Simulation summary

- reaction Ru(C2H5)Cp(CO)* → Ru(C2H5)(CO)* + (Cp)* on Ru(10-15): harmonic transition-state theory on RPBE//rev-vdW-DF2 (remark: the barrier may be too low, as DFT didn't follow the whole path; the barrier may be far too high, as the path may not begin at the reactant's lowest pose) log10 of the forward rate constant in s⁻¹ at 200 °C 9.4, log10 of the forward rate constant in s⁻¹ at 300 °C 10.0, log10 of the forward rate constant in s⁻¹ at 400 °C 10.4, log10(k_rev/s⁻¹) at 300 °C, per site at unit coverages 5.7
- the reaction SiHF3* → SiHF2* + F* on Mo(110): harmonic transition-state theory on optB88-vdW//rev-vdW-DF2 (remark: the same calculation in rev-vdW-DF2 missed its lab check on barriers; the path may rise further; it probably has a faster way to split; only an estimate, as no saddle converged) log10 of the forward rate constant in s⁻¹ at 200 °C 11.2, log10 of the forward rate constant in s⁻¹ at 300 °C 11.4, log10 of the forward rate constant in s⁻¹ at 400 °C 11.5, log10(k_rev/s⁻¹) at 300 °C, per site at unit coverages 1.9, log10 of the reactive sticking probability at 300 °C -1.5